compound, space group, method, E_f [eV/atom]
LaYO3, R-3, HSE, -3.60